We ran LDA on Si2GeC (space group P6_3mc) ((0001) plane strained biaxially by +4.5%) and found that its volume is 15.8 Å³ per atom.